MoAlB MAB phase was studied in time-dependent LDA, where its energy loss at the strongest EEL peak by time-dependent density functional theory equals 21.9 eV.
MoCoB (Pnma) was studied in time-dependent LDA, where its energy loss at the strongest EEL peak by time-dependent density functional theory equals 26.7 eV.
WRu2B5 (P-6m2) was studied in time-dependent LDA, where its energy loss at the strongest EEL peak by time-dependent density functional theory equals 27.0 eV.
Within time-dependent r2SCAN, BaCrS3 (P63/mmc) is found to have an energy loss at the strongest EEL peak by time-dependent density functional theory of 23.8 eV.
Within time-dependent LDA, Ru3RhB6 (P3m1) is found to have an energy loss at the strongest EEL peak by time-dependent density functional theory of 27.5 eV.
Within time-dependent LDA, Ir3Pt2B (R3m) is found to have an energy loss at the strongest EEL peak by time-dependent density functional theory of 32.6 eV.
Within time-dependent LDA, Ra4BiS5 (I4/m) is found to have an energy loss at the strongest EEL peak by time-dependent density functional theory of 22.5 eV.
Within time-dependent LDA, RbGdCl4 (P2/c) is found to have an energy loss at the strongest EEL peak by time-dependent density functional theory of 21.4 eV.
WRuB2 (Amm2) was studied in time-dependent LDA, where its energy loss at the strongest EEL peak by time-dependent density functional theory equals 27.9 eV.
TaTc2Be (Fm-3m) was studied in time-dependent LDA, where its energy loss at the strongest EEL peak by time-dependent density functional theory equals 24.7 eV.
MgCl2 (P-31m) was studied in time-dependent LDA, where its energy loss at the strongest EEL peak by time-dependent density functional theory equals 20.1 eV.
CoB (Pnma) was studied in time-dependent r2SCAN, where its energy loss at the strongest EEL peak by time-dependent density functional theory equals 27.3 eV.
Within time-dependent LDA, V4C3H (R-3m) is found to have an energy loss at the strongest EEL peak by time-dependent density functional theory of 25.7 eV.